Computed values

Q: What does HISS give for a missing nitrogen atom with 2 added fluorine atoms near the GaN(1-100)/SiO2 interface (distance from interface 1 into the GaN: 0.5 Å) (remark: one site in one model; a metastable level in HSE06; the same calculation in HSE06 missed its lab check)?
A: The transition level above valence band of GaN (+1/0) is 3.84 eV.

Task: estimate the HSE06 result for a Cl-for-O substitution in cubic yttrium sesquioxide (space group Ia-3) (charge 0, spin 1/2, about C1 symmetry, nucleus: O with 4 Y at 2.21 to 2.28 Å, 4.18 Å from the atom with the most spin).
Answer: principal ¹⁷O hyperfine value (smallest in size) -10.6 MHz, principal ¹⁷O hyperfine value (middle in size) -10.9 MHz, principal ¹⁷O hyperfine value (largest in size) -21.9 MHz and core-polarization part of the isotropic ¹⁷O hyperfine coupling 2.43 MHz

Task: estimate the HSE06 result for a Fe-for-Ga substitution adjacent to interstitial H in beta-gallium sesquioxide (at the Ga site with 6 O neighbors (average distance 2.00 Å), spin moment 5 μB in the +1 charge state and 4 μB in the 0 charge state, with the +1 charge state in a metastable structure) (remark: the host also self-traps holes; such values missed their lab check).
Answer: emission width at 0 K (hole capture at charge 0) 0.53 eV

Q: What does DD-PBE0 on r²SCAN geometries give for a-C:H (36% H) containing one added Ge atom (charge q = +1, E_F − E_VBM = E_g/2, mean of the per-cell minimum-energy sites) (remark: not checked against measurements; the glass is a bond-switching model; charge or spin leaves the guest in some cells; the glass settled further in some cells)?
A: The solution energy (against a free Ge atom) is 0.00 eV.

Task: estimate the HSE06-D3(BJ)//r²SCAN+rVV10 result for the reaction N-H* + B(NMe2)3 → N-B(NMe2)2* + HNMe2 (first ligand exchange) on β-Si3N4(0001) with 6.0 NH2 and 6.0 NH per nm² (1.50 nm² cell) (remark: r2SCAN+rVV10 missed its lab check on barriers).
Answer: activation barrier (from the adsorbed state) 2.12 eV, transition-state energy (relative to the separated reactants) 1.34 eV, reverse barrier (from the adsorbed products) 1.81 eV and overall barrier (largest rise from any state to a later one, desorption included) 2.12 eV

Task: estimate the RPBE on r²SCAN+rVV10 geometries result for tetragonal P4mm BaTiO3 (001) grown on a SrO-terminated SrRuO3(001) bottom electrode and capped with a Pd(001) top electrode, in short circuit (film 17 cation planes thick, TiO2-terminated, cubic perovskite SrRuO3 and fcc Pd both strained to fit the film, abrupt interfaces and a single domain, polarized downward) (remark: the same calculation in HSE06 missed its lab check; sensitive to spin; a band edge is near the Fermi level in r2SCAN+rVV10, so carriers may spill into the film).
Answer: electron barrier (interface that the polarization points away from) 0.41 eV, electron barrier (interface that the polarization points toward) 0.03 eV, hole barrier (interface that the polarization points away from) 1.49 eV and hole barrier (interface that the polarization points toward) 1.87 eV

Q: What does r2SCAN give for interstitial Ti (Ti_{i}) diffusion in niobium disilicide (space group P6_222)?
A: The Bader charge of Ti (at the transition state) is 1.04 e, the magnetic moment of Ti (at the transition state) is 0 μB, the relaxation volume (at the transition state) is 20.5 Å³, the shortest Ti-Si distance (at the transition state) is 2.33 Å and the shortest Ti-Nb distance (at the transition state) is 2.50 Å.

Q: What does ωB97X-D3(BJ) give for NbCl5 + HBr → NbBrCl4 + HCl (gas-phase protonolysis)?
A: The reaction entropy at 298 K and 1 bar is 7.6 J/(mol K) and the zero-point contribution to the reaction enthalpy is 0.6 kJ/mol.

Q: What does HSE06 on r²SCAN geometries give for an In atom (bonded to 6 O; 2.75 Å from the defect) at interstitial H (charge +1; as a hydroxyl; nearest metals In at 2.6 Å, In at 2.6 Å, In at 2.7 Å, In at 2.7 Å and In at 2.8 Å) in amorphous In-Ga-Zn oxide (In:Ga:Zn = 5:1:3) (remark: such values missed their lab check, which had only other elements; a learned potential made the glass)?
A: The quadrupole coupling C_Q of ¹¹⁵In is -124 MHz.

Q: What does transition-state theory on r²SCAN+rVV10 give for the reaction C3H8(g) → CH(CH3)2* + H* (dissociative adsorption; CH(CH3)2 goes to the Al atom and H to the N atom) at two top atoms that face each other across a trough (bare Al and bare N) on clean AlN(10-10) (1.23 nm² cell) (remark: this method missed its lab check on barriers)?
A: The log10 of the rate of crossing the barrier in s⁻¹ (from the gas at 1 Torr, per free site, 1100 °C) is 2.4, the log10 of the rate of crossing the barrier in s⁻¹ (from the gas at 1 Torr, per free site, 1350 °C) is 2.5, the log10 of the rate of crossing the barrier in s⁻¹ (from the gas at 1 Torr, per free site, 1600 °C) is 2.6, the log10 of the rate constant of crossing the barrier in s⁻¹ (from the adsorbed state, 1100 °C) is 10.4, the log10 of the rate constant of crossing the barrier in s⁻¹ (from the adsorbed state, 1350 °C) is 10.7 and the log10 of the rate constant of crossing the barrier in s⁻¹ (from the adsorbed state, 1600 °C) is 10.9.

Task: estimate the r²SCAN-D4//ωB97X-D3(BJ) result for the gas-phase ion-pair formation e⁻ + MoO2Cl2(thf) → MoO2Cl(thf)⁺ + Cl⁻ + e⁻ (thf: tetrahydrofuran) (remark: not checked against measurements).
Answer: thermochemical threshold energy at 0 K 6.79 eV

Q: What does HSE06 give for a Tc-for-Ti substitution in rutile titanium(IV) oxide (space group P4_2/mnm) (net spin moment: 3 μB for charge 0, 2 μB for charge -1) (remark: depends on the cell's size; such energies were too low in their lab check)?
A: The vertical photoionization energy (electron release from charge -1) is 1.38 eV.

Task: estimate the r²SCAN+rVV10 result for the band of the Si-O stretch of OH bonded to Si (mixed with the motion of the slab's own bonds; bend of OH bonded to Si; 2 modes per cell) at the reacting site before the step O-SiMe3* + GaMe3 → O-GaMe2* + SiMe4 (earlier: SiMe3(NMe2) binds at O-H and loses NMe2 as HNMe2) on alpha-cristobalite SiO2 (101) surface carrying 4.9 × 10¹⁴ single silanols/cm² (supercell cross-section 1.6 nm²) (remark: such values missed their lab check in r2SCAN+rVV10).
Answer: harmonic wavenumber (intensity-weighted mean) 971 cm-1 and harmonic wavenumber with D in place of H 939 cm-1

Q: What does BEEF-vdW on rev-vdW-DF2 geometries give for an ordered monolayer of the carboxylic acid C12H25NO2 (R-COOH → RCOO* + ½ H2, R = 11-aminoundecyl) on unmodified tantalum (110) (2-molecule cell, 3.72 molecules/nm²) (remark: this kind of calculation missed its lab check; such changes were mostly too negative; a carboxylate has bent over, and binds through its carbon too)?
A: The change in work function on coating is -1.24 eV.

Q: What does r2SCAN give for an O interstitial adjacent to an O interstitial in hexagonal lanthanum sesquioxide (space group P-3m1) (charge -2, at a 6-fold site of O, C1 symmetry, local vibrational mode: the highest of 6, mainly a stretch of O-O)?
A: The share of the mode's kinetic energy (on an O 1.46 Å from the defect's O) is 0.51, the share of the mode's kinetic energy (on the defect's O nearest to O) is 0.49 and the angle of the motion from the c axis (for the defect's O nearest to O) is 55 degrees.

Q: What does LAK with a full core hole on r²SCAN geometries give for an O atom (neighbours Ga at 1.84 Å (which has 4 O), Ga at 1.90 Å (5 O), Ga at 1.91 Å (3 O); 2.96 Å from the defect) at an O vacancy (charge 0; the missing O was bonded to 1 In and 2 Ga; nearest metals Ga at 1.3 Å, Ga at 1.7 Å, In at 2.5 Å, Ga at 3.1 Å and Ga at 3.4 Å) in amorphous In-Ga-Zn oxide (In:Ga:Zn = 1:4:1) (remark: such values missed their lab check; a learned potential made the glass)?
A: The shift of the onset of the O K-edge absorption (relative to the same atom without the defect) is -0.37 eV and the shift of the centroid of the O K-edge absorption (relative to the same atom without the defect) is -0.03 eV.

Task: estimate the PBEsol ΔSCF on r²SCAN+rVV10 geometries result for an F atom (in F5W; bonded to W) of the adsorbed product of the step O-H* + WF6 → O-WF5* + HF on hydroxylated wurtzite ZnO(10-10), with 3.0 terminal OH, 3.0 bridging OH and 3.0 H2O per nm² (coverage 0.75 per nm²) (remark: its lab check passed, but had no case like this; the product may have lower forms; less sure, as electrons probably drifted into a level that the hole pulls down).
Answer: core-level F 1s binding energy (from the vacuum level of the adsorbate-free surface, calibrated to one measured line) 689.71 eV

Task: estimate the r²SCAN ΔSCF on r²SCAN+rVV10 geometries result for a surface Al atom (bonded to 4 O, and to O of the adsorbate; 0.7 Å below the adsorbate-free surface's top heavy atom) beside intact adsorbed acetic acid on hydroxylated α-Al2O3(1-102), with 4.1 terminal OH and 4.1 bridging OH per nm² (coverage 0.82 per nm²) (remark: a bond of the surface opens).
Answer: core-level Al 2p3/2 binding-energy shift (relative to the substrate's own line) 0.76 eV, initial-state part of the Al 2p3/2 shift (relative to the substrate's own line) 0.39 eV and final-state (screening) part of the Al 2p3/2 shift (relative to the substrate's own line) 0.37 eV

Q: What does r²SCAN+rVV10 give for Y-substituted polar orthorhombic HfO2 with Y on 6.25% of cation sites and 1.56% of the O sites vacant to compensate it (in-plane lattice fixed to the polar phase's (111) plane at -1% biaxial strain, most stable orientation of this phase, one Hf30Y2O63 special quasirandom structure)?
A: The volume per cation site is 33.15 Å³ and the mean in-plane stress (positive if tensile) is -3.6 GPa.

Task: estimate the r2SCAN result for interstitial Na in HfC (space group Fm-3m) (remark: not checked against measurements).
Answer: solution energy (against bulk Na) 8.69 eV

Q: What does HSE06 give for oxygen vacancy (V_O) close to the interface between amorphous La2O3 and amorphous SiO2 (site in the amorphous SiO2 film, 4.4 Å off interface 1, CN = 2 (Si)) (remark: one site in one model; includes a wider rearrangement of the stack; not converged with the cell's size; an unsure charge correction; this method missed its lab check)?
A: The effective correlation energy U (charge +1) is 0.36 eV.

Task: estimate the r2SCAN result for an O atom (bonded to 3 In and 1 Ga; 2.42 Å from the defect) at interstitial H (charge +1; as a hydroxyl; nearest metals In at 2.6 Å, Ga at 2.6 Å, In at 2.7 Å, In at 2.8 Å and In at 3.5 Å) in non-crystalline In-Ga oxide of metal composition In:Ga = 2:1 (remark: such values missed their lab check; a learned potential made the glass).
Answer: quadrupole coupling C_Q of ¹⁷O 1.96 MHz and field-gradient asymmetry η 0.47

Q: What does HSE06 give for a P vacancy defect in zincblende gallium monophosphide (space group F-43m) (net spin moment: 0 μB for charge +1, 1 μB for charge 0) (remark: one charge is never the lowest (negative U); such values missed their lab check)?
A: The emission width at 0 K (electron capture at charge +1) is 0.13 eV and the emission width at 0 K (hole capture at charge 0) is 0.19 eV.

Q: What does r²SCAN + Kubo-Greenwood on PBEsol geometries give for random substitution of aluminum by hafnium in aluminium (space group Fm-3m) (N_defects/N_sites = 2.9/100, static ions, directional average)?
A: The residual resistivity is 13.4 μΩ cm and the residual resistivity per defect concentration is 4.6 μΩ cm per % of sites.